crystal, symmetry, system, method, remark, result
zinc(II) oxide, -, "Ru_Zn, total spin moment of 5 μB in the +1 charge state and 4 μB in the 0 charge state", r2SCAN, one charge would lose its carrier to a band; this method missed its lab check, ε(+1/0) − Ev 1.48 eV; Ec − ε(+1/0) -0.22 eV
diamond cubic Si, Fd-3m, "Se on Si's site next to interstitial O, in its lowest form at each charge", r2SCAN, -, ε(+2/+1) − Ev 0.25 eV; pressure coefficient of ε(+2/+1) − EV -3 meV/GPa; pressure coefficient of the energy separation from the (+2/+1) level up to the CBM -15 meV/GPa
monoclinic zirconium dioxide, -, "nearest-neighbor O_i–Ti_Zr pair, ground-state structure at each charge state q", HSE06, not checked against measurements, ε(+1/0) − Ev 1.29 eV; pressure coefficient of ε(+1/0) − EV -1 meV/GPa; pressure coefficient of the energy separation from the (+1/0) level up to the CBM -2 meV/GPa
tetragonal magnesium fluoride, -, Se_F, DD-RSH-CAM, the host's gap may be too wide; this method missed its lab check, ε(+3/+2) − Ev 6.04 eV; Ec − ε(+3/+2) 8.18 eV; ε(+2/+1) − Ev 6.32 eV; Ec − ε(+2/+1) 7.90 eV; ε(+1/0) − Ev 7.06 eV; Ec − ε(+1/0) 7.15 eV
monoclinic hafnia, -, "nearest-neighbor H_i–Sc_Hf pair, ground-state structure at each charge state q", HSEsol, not checked against measurements, ε(+1/0) − Ev 0.28 eV; pressure coefficient of ε(+1/0) − EV 0 meV/GPa; pressure coefficient of the energy separation from the (+1/0) level up to the CBM 11 meV/GPa
low quartz (silicon dioxide), -, "nearest-neighbor Zr_Si–Ga_Si pair, spin state with total moment 2 μB for defect charge +1 and 1 μB for defect charge 0, metastable form of the defect at charge 0", r2SCAN, it has rearranged away from the named sites; the same atoms are lower as another defect; one charge would lose its carrier to a band; this method missed its lab check, ε(+1/0) − Ev -0.39 eV; Ec − ε(+1/0) 7.00 eV
α-aluminum oxide, R-3c, "Fe_i, spin state with total moment 0 μB for defect charge +2 and 1 μB for defect charge +1, metastable form of the defect at charge +1", HISS, the spin is unsure; a lower electronic state was found; this method missed its lab check, ε(+2/+1) − Ev 5.60 eV; Ec − ε(+2/+1) 3.85 eV
Mg3CdTe4, P-43m, "P on Cd's site, an ordered alloy", HSE06, "spin-orbit coupling matters here, and is left out; a charge may not be stable; the host's gap may be too narrow", ε(-2/-3) − Ev 2.55 eV; Ec − ε(-2/-3) 0.20 eV
cubic scandia, Ia-3, Br_O, DD-RSH-CAM, the carriers may be the host's own; a charge may not be stable; the host's gap may be too wide; this method missed its lab check, ε(+4/+2) − Ev 1.32 eV; Ec − ε(+4/+2) 5.96 eV
added iridium atom in densified amorphous SiO2, -, averaged over the lowest-energy site in each cell, r2SCAN, not checked against measurements; the glass is a bond-switching model, ε(+3/+2) − Ev 0.07 eV; ε(+2/+1) − Ev 1.65 eV; ε(+1/0) − Ev 2.30 eV; ε(0/-1) − Ev 3.94 eV
interstitial Mo in amorphous TeO2, -, averaged over the lowest-energy site in each cell, DD-PBE0 on r2SCAN geometries, "not checked against measurements; a learned potential made the glass; a charge between them is left out, as it didn't stay on the guest", ε(+3/0) − Ev 2.20 eV
magnesium aluminum oxide spinel, -, W_Mg, HSE06, "spin-orbit coupling matters here, and is left out; less sure for a partly filled d or f shell; the host's gap may be too narrow", ε(+4/+3) − Ev 1.77 eV; Ec − ε(+4/+3) 5.41 eV; ε(+3/+2) − Ev 2.35 eV; Ec − ε(+3/+2) 4.84 eV; ε(+2/+1) − Ev 4.40 eV; Ec − ε(+2/+1) 2.78 eV